Simulation summary

| compound | system | theory | remark | result |
|---|---|---|---|---|
| amorphous oxide with a metal composition of In:Ga:Zn = 4:1:1 | O atom (bonded to 3 In and 1 Zn; 3.04 Å from the defect) at interstitial H (charge -1; as H on metal; nearest metals Zn at 1.8 Å, In at 1.8 Å, Zn at 3.2 Å, Ga at 3.4 Å and Ga at 3.7 Å) | r2SCAN meta-GGA | not checked against measurements; a learned potential made the glass; usually not the lowest form at this charge; includes a lasting rearrangement of the glass; without the cell's charged background, about 0.2 eV higher per unit of positive charge; with the core hole its sign may differ | initial-state oxygen 1s core-electron binding energy minus its mean value in the film without defects -0.17 eV; initial-state O 1s core-level binding energy shift relative to the same atom in the defect-free structure -0.06 eV |
| amorphous indium zinc oxide with an atomic In:Zn ratio of 1:2 | O atom (bonded to 1 In and 3 Zn; 3.37 Å from the defect) at interstitial H (charge -1; as H on metal; nearest metals Zn at 1.6 Å, Zn at 1.8 Å, Zn at 2.5 Å, In at 2.9 Å and Zn at 3.3 Å) | r2SCAN meta-GGA | not checked against measurements; a learned potential made the glass; usually not the lowest form at this charge; without the cell's charged background, about 0.2 eV higher per unit of positive charge; with the core hole its sign may differ | initial-state oxygen 1s core-electron binding energy minus its mean value in the film without defects 0.18 eV; initial-state O 1s core-level binding energy shift relative to the same atom in the defect-free structure 0.02 eV |
| amorphous oxide with a metal composition of In:Ga:Zn = 2:1:2 | O atom (bonded to 2 In and 2 Ga; 3.93 Å from the defect) at interstitial H (charge -1; as a hydroxyl; nearest metals Zn at 2.4 Å, Zn at 2.5 Å, In at 2.7 Å, In at 2.9 Å and In at 3.0 Å) | r2SCAN meta-GGA | not checked against measurements; a learned potential made the glass; it may ionize in a larger cell; metals trap two of the electrons, and in HSE06 such forms are almost never as stable as charge +1; includes a lasting rearrangement of the glass; without the cell's charged background, about 0.2 eV higher per unit of positive charge; with the core hole its sign may differ | initial-state oxygen 1s core-electron binding energy minus its mean value in the film without defects 0.07 eV; initial-state O 1s core-level binding energy shift relative to the same atom in the defect-free structure -0.15 eV |
| amorphous oxide with a metal composition of In:Ga:Zn = 3:2:1 | O atom (bonded to 1 In and 2 Ga; 3.09 Å from the defect) at an O vacancy holding one H (charge +1; as H on metal; the missing O was bonded to 2 In, 1 Ga and 1 Zn; nearest metals Ga at 1.8 Å, Zn at 2.1 Å, In at 2.2 Å, In at 2.5 Å and In at 3.4 Å) | r2SCAN meta-GGA | not checked against measurements; a learned potential made the glass; without the cell's charged background, about 0.2 eV higher per unit of positive charge; with the core hole its sign may differ | initial-state oxygen 1s core-electron binding energy minus its mean value in the film without defects -0.22 eV; initial-state O 1s core-level binding energy shift relative to the same atom in the defect-free structure -0.04 eV |
| amorphous indium gallium oxide with an atomic In:Ga ratio of 2:1 | O atom (bonded to 4 In; 2.92 Å from the defect) at an O vacancy holding two H (charge +2; as one H on metal and a hydroxyl; the missing O was bonded to 2 In and 2 Ga; nearest metals Ga at 1.8 Å, Ga at 1.9 Å, In at 2.7 Å, In at 3.2 Å and Ga at 3.5 Å) | r2SCAN meta-GGA | not checked against measurements; a learned potential made the glass; includes a lasting rearrangement of the glass; without the cell's charged background, about 0.2 eV higher per unit of positive charge; with the core hole its sign may differ | initial-state oxygen 1s core-electron binding energy minus its mean value in the film without defects 0.05 eV; initial-state O 1s core-level binding energy shift relative to the same atom in the defect-free structure -0.29 eV |
| amorphous indium zinc oxide with an atomic In:Zn ratio of 1:1 | O atom (bonded to 1 In and 3 Zn; 2.96 Å from the defect) at an O vacancy (charge 0; the missing O was bonded to 4 In; nearest metals In at 1.4 Å, In at 2.0 Å, In at 2.4 Å, In at 2.5 Å and Zn at 3.3 Å) | r2SCAN meta-GGA | not checked against measurements; a learned potential made the glass; with the core hole its sign may differ | initial-state oxygen 1s core-electron binding energy minus its mean value in the film without defects 0.61 eV; initial-state O 1s core-level binding energy shift relative to the same atom in the defect-free structure 0.16 eV |
| InGaZnO₄ with an amorphous structure | O atom (bonded to 1 In, 1 Ga and 1 Zn; to 1 In, 1 Ga and 2 Zn without the defect; 3.57 Å from the defect) at an O vacancy holding two H (charge 0; as one H on metal and a hydroxyl; the missing O was bonded to 3 In; nearest metals In at 2.0 Å, In at 2.2 Å, In at 2.3 Å, Zn at 3.0 Å and In at 3.2 Å) | r2SCAN meta-GGA | not checked against measurements; a learned potential made the glass; includes a lasting rearrangement of the glass; with the core hole its sign may differ | initial-state oxygen 1s core-electron binding energy minus its mean value in the film without defects 0.10 eV; initial-state O 1s core-level binding energy shift relative to the same atom in the defect-free structure -0.80 eV |
| amorphous Ga-Zn oxide (Ga:Zn = 1:1) | O atom (bonded to 2 Ga and 1 Zn; 2.96 Å from the defect) at an O vacancy holding one H (charge -1; as H on metal; the missing O was bonded to 1 Ga and 3 Zn; nearest metals Ga at 1.8 Å, Zn at 2.6 Å, Zn at 2.6 Å, Zn at 2.7 Å and Ga at 2.8 Å) | r2SCAN meta-GGA | not checked against measurements; a learned potential made the glass; metals trap two of the electrons; includes a lasting rearrangement of the glass; without the cell's charged background, about 0.2 eV higher per unit of positive charge; with the core hole its sign may differ | initial-state oxygen 1s core-electron binding energy minus its mean value in the film without defects 0.01 eV; initial-state O 1s core-level binding energy shift relative to the same atom in the defect-free structure 0.20 eV |
| amorphous indium gallium oxide with an atomic In:Ga ratio of 1:1 | O atom (bonded to 3 In and 1 Ga; 3.83 Å from the defect) at interstitial H (charge -1; as a hydroxyl; nearest metals Ga at 2.6 Å, In at 2.7 Å, In at 2.9 Å, In at 2.9 Å and Ga at 2.9 Å) | r2SCAN meta-GGA | not checked against measurements; a learned potential made the glass; metals trap two of the electrons, and in HSE06 such forms are almost never as stable as charge +1; without the cell's charged background, about 0.2 eV higher per unit of positive charge; with the core hole its sign may differ | initial-state oxygen 1s core-electron binding energy minus its mean value in the film without defects 0.36 eV; initial-state O 1s core-level binding energy shift relative to the same atom in the defect-free structure 0.01 eV |
| amorphous In-Zn oxide (In:Zn = 1:3) | O atom (bonded to 1 In and 3 Zn; 3.82 Å from the defect) at interstitial H (charge -1; as a hydroxyl; nearest metals Zn at 2.4 Å, Zn at 2.4 Å, Zn at 2.7 Å, Zn at 2.8 Å and Zn at 2.9 Å) | r2SCAN meta-GGA | not checked against measurements; a learned potential made the glass; it may ionize in a larger cell; metals trap two of the electrons, and in HSE06 such forms are almost never as stable as charge +1; includes a lasting rearrangement of the glass; without the cell's charged background, about 0.2 eV higher per unit of positive charge; with the core hole its sign may differ | initial-state oxygen 1s core-electron binding energy minus its mean value in the film without defects 0.08 eV; initial-state O 1s core-level binding energy shift relative to the same atom in the defect-free structure -0.17 eV |
| Ga₂O₃ with an amorphous structure | O atom (neighbours Ga at 1.85 Å (which has 4 O), Ga at 1.88 Å (5 O), Ga at 2.01 Å (5 O)), melt-quench model no. 8, without defects | r2SCAN meta-GGA | not checked against measurements; a learned potential made the glass | initial-state oxygen 1s core-electron binding energy minus its mean value in the film without defects -0.08 eV |
| amorphous indium zinc oxide with an atomic In:Zn ratio of 1:5 | O atom (bonded to 3 In and 1 Zn; 3.60 Å from the defect) at an O vacancy holding one H (charge -1; as H on metal; the missing O was bonded to 1 In and 3 Zn; nearest metals Zn at 1.6 Å, Zn at 1.9 Å, In at 2.1 Å, Zn at 2.5 Å and Zn at 3.1 Å) | r2SCAN meta-GGA | not checked against measurements; a learned potential made the glass; it may ionize in a larger cell; metals trap two of the electrons, and in HSE06 such forms are almost never as stable as charge +1; without the cell's charged background, about 0.2 eV higher per unit of positive charge; with the core hole its sign may differ | initial-state oxygen 1s core-electron binding energy minus its mean value in the film without defects -0.38 eV; initial-state O 1s core-level binding energy shift relative to the same atom in the defect-free structure -0.38 eV |
| amorphous oxide with a metal composition of In:Ga:Zn = 10:1:1 | O atom (bonded to 2 In and 2 Zn; 2.75 Å from the defect) at interstitial H (charge -1; as H on metal; nearest metals Zn at 1.8 Å, In at 1.9 Å, In at 2.9 Å, In at 3.3 Å and In at 3.4 Å) | r2SCAN meta-GGA | not checked against measurements; a learned potential made the glass; the structure isn't a minimum in HSE06; usually not the lowest form at this charge; without the cell's charged background, about 0.2 eV higher per unit of positive charge; with the core hole its sign may differ | initial-state oxygen 1s core-electron binding energy minus its mean value in the film without defects -0.04 eV; initial-state O 1s core-level binding energy shift relative to the same atom in the defect-free structure 0.04 eV |
| amorphous oxide with a metal composition of In:Ga:Zn = 1:3:6 | O atom (bonded to 2 Ga and 1 Zn; 3.42 Å from the defect) at an O vacancy with one H 3.7 Å away (charge -1; as H on metal; the missing O was bonded to 1 Ga and 3 Zn; the metals nearest to the vacant site are Ga at 1.3 Å, Ga at 1.7 Å, Zn at 2.3 Å, Zn at 3.3 Å and Zn at 3.4 Å) | r2SCAN meta-GGA | not checked against measurements; a learned potential made the glass; metals trap two of the electrons, and in HSE06 such forms are almost never as stable as charge +1; without the cell's charged background, about 0.2 eV higher per unit of positive charge; with the core hole its sign may differ | initial-state oxygen 1s core-electron binding energy minus its mean value in the film without defects 0.21 eV; initial-state O 1s core-level binding energy shift relative to the same atom in the defect-free structure 0.03 eV |
| amorphous indium gallium oxide with an atomic In:Ga ratio of 1:5 | O atom (bonded to 3 Ga; 3.40 Å from the defect) at interstitial H (charge -1; as H on metal; nearest metals Ga at 1.7 Å, In at 1.8 Å, Ga at 2.3 Å, In at 2.8 Å and Ga at 3.6 Å) | r2SCAN meta-GGA | not checked against measurements; a learned potential made the glass; usually not the lowest form at this charge; without the cell's charged background, about 0.2 eV higher per unit of positive charge; with the core hole its sign may differ | initial-state oxygen 1s core-electron binding energy minus its mean value in the film without defects 0.14 eV; initial-state O 1s core-level binding energy shift relative to the same atom in the defect-free structure -0.38 eV |
| amorphous In-Ga-Zn oxide (In:Ga:Zn = 1:3:2) | O atom (bonded to 2 Ga and 2 Zn; 3.43 Å from the defect) at interstitial H (charge -1; as a hydroxyl; nearest metals Zn at 2.4 Å, Ga at 2.4 Å, In at 2.7 Å, Zn at 2.8 Å and Zn at 2.8 Å) | r2SCAN meta-GGA | not checked against measurements; a learned potential made the glass; metals trap two of the electrons, and in HSE06 such forms are almost never as stable as charge +1; without the cell's charged background, about 0.2 eV higher per unit of positive charge; with the core hole its sign may differ | initial-state oxygen 1s core-electron binding energy minus its mean value in the film without defects 0.27 eV; initial-state O 1s core-level binding energy shift relative to the same atom in the defect-free structure -0.14 eV |
| amorphous oxide with a metal composition of In:Ga:Zn = 2:3:1 | O atom (bonded to 2 In and 2 Ga; to 1 In and 2 Ga without the defect; 3.05 Å from the defect) at an O vacancy with one H 3.0 Å away (charge -1; as H on metal; the missing O was bonded to 2 Ga and 1 Zn; the metals nearest to the vacant site are Zn at 1.8 Å, In at 2.0 Å, In at 2.5 Å, Ga at 3.3 Å and Ga at 3.5 Å) | r2SCAN meta-GGA | not checked against measurements; a learned potential made the glass; metals trap two of the electrons, and in HSE06 such forms are almost never as stable as charge +1; includes a lasting rearrangement of the glass; without the cell's charged background, about 0.2 eV higher per unit of positive charge; with the core hole its sign may differ | initial-state oxygen 1s core-electron binding energy minus its mean value in the film without defects 0.35 eV; initial-state O 1s core-level binding energy shift relative to the same atom in the defect-free structure 0.28 eV |
| amorphous gallium zinc oxide with an atomic Ga:Zn ratio of 5:1 | O atom (bonded to 4 Ga; to 3 Ga without the defect; 3.12 Å from the defect) at an O vacancy (charge +2; the missing O was bonded to 3 Ga; nearest metals Ga at 1.8 Å, Ga at 2.4 Å, Ga at 2.6 Å, Ga at 2.9 Å and Ga at 3.3 Å) | r2SCAN meta-GGA | not checked against measurements; a learned potential made the glass; includes a lasting rearrangement of the glass; without the cell's charged background, about 0.2 eV higher per unit of positive charge; with the core hole its sign may differ | initial-state oxygen 1s core-electron binding energy minus its mean value in the film without defects 1.31 eV; initial-state O 1s core-level binding energy shift relative to the same atom in the defect-free structure 0.54 eV |
| amorphous oxide with a metal composition of In:Ga:Zn = 1:4:1 | O atom (bonded to 3 Ga; 2.68 Å from the defect) (the lower in shift of 2 such) at an O vacancy holding one H (charge +1; as H on metal; the missing O was bonded to 1 In and 2 Ga; nearest metals Ga at 1.8 Å, Ga at 1.9 Å, In at 2.4 Å, Ga at 3.2 Å and Ga at 3.5 Å) | r2SCAN meta-GGA | not checked against measurements; a learned potential made the glass; without the cell's charged background, about 0.2 eV higher per unit of positive charge; with the core hole its sign may differ | initial-state oxygen 1s core-electron binding energy minus its mean value in the film without defects 0.62 eV; initial-state O 1s core-level binding energy shift relative to the same atom in the defect-free structure 0.27 eV |
| amorphous In-Ga-Zn oxide (In:Ga:Zn = 5:1:6) | O atom (bonded to 2 In, 1 Ga and 1 Zn; 3.26 Å from the defect) at interstitial H (charge -1; as a hydroxyl; nearest metals Zn at 2.3 Å, Zn at 2.6 Å, In at 2.7 Å, In at 2.9 Å and In at 2.9 Å) | r2SCAN meta-GGA | not checked against measurements; a learned potential made the glass; it may ionize in a larger cell; metals trap two of the electrons, and in HSE06 such forms are almost never as stable as charge +1; includes a lasting rearrangement of the glass; without the cell's charged background, about 0.2 eV higher per unit of positive charge; with the core hole its sign may differ | initial-state oxygen 1s core-electron binding energy minus its mean value in the film without defects -0.14 eV; initial-state O 1s core-level binding energy shift relative to the same atom in the defect-free structure 0.00 eV |
| amorphous indium zinc oxide with an atomic In:Zn ratio of 2:1 | O atom (bonded to 4 In and 1 Zn; 3.71 Å from the defect) at interstitial H (charge -1; as a hydroxyl; nearest metals In at 2.6 Å, In at 2.8 Å, In at 2.8 Å, In at 2.8 Å and In at 3.2 Å) | r2SCAN meta-GGA | not checked against measurements; a learned potential made the glass; it may ionize in a larger cell; metals trap two of the electrons, and in HSE06 such forms are almost never as stable as charge +1; includes a lasting rearrangement of the glass; without the cell's charged background, about 0.2 eV higher per unit of positive charge; with the core hole its sign may differ | initial-state oxygen 1s core-electron binding energy minus its mean value in the film without defects -0.01 eV; initial-state O 1s core-level binding energy shift relative to the same atom in the defect-free structure -0.08 eV |
| amorphous In-Ga-Zn oxide (In:Ga:Zn = 3:1:1) | O atom (bonded to 2 In and 1 Ga; 2.55 Å from the defect) at an O vacancy holding two H (charge 0; as two H on metals; the missing O was bonded to 3 In and 1 Zn; nearest metals In at 2.1 Å, In at 2.1 Å, Zn at 2.3 Å, In at 2.5 Å and Zn at 2.9 Å) | r2SCAN meta-GGA | not checked against measurements; a learned potential made the glass; with the core hole its sign may differ | initial-state oxygen 1s core-electron binding energy minus its mean value in the film without defects -0.18 eV; initial-state O 1s core-level binding energy shift relative to the same atom in the defect-free structure -0.16 eV |
| amorphous In-Ga-Zn oxide (In:Ga:Zn = 1:2:1) | O atom (bonded to 3 In; 3.15 Å from the defect) at an O vacancy (charge +2; the missing O was bonded to 2 In, 1 Ga and 1 Zn; nearest metals In at 2.3 Å, In at 2.5 Å, Ga at 2.5 Å, Zn at 2.5 Å and In at 3.3 Å) | r2SCAN meta-GGA | not checked against measurements; a learned potential made the glass; without the cell's charged background, about 0.2 eV higher per unit of positive charge; with the core hole its sign may differ | initial-state oxygen 1s core-electron binding energy minus its mean value in the film without defects -0.04 eV; initial-state O 1s core-level binding energy shift relative to the same atom in the defect-free structure 0.54 eV |
| amorphous In-Ga-Zn oxide (In:Ga:Zn = 2:1:1) | O atom (bonded to 2 In, 1 Ga and 1 Zn; 2.83 Å from the defect) at an O vacancy (charge 0; the missing O was bonded to 1 In, 2 Ga and 1 Zn; nearest metals Ga at 1.6 Å, Ga at 1.6 Å, In at 2.2 Å, Zn at 2.4 Å and In at 3.7 Å) | r2SCAN meta-GGA | not checked against measurements; a learned potential made the glass; with the core hole its sign may differ | initial-state oxygen 1s core-electron binding energy minus its mean value in the film without defects 0.07 eV; initial-state O 1s core-level binding energy shift relative to the same atom in the defect-free structure 0.03 eV |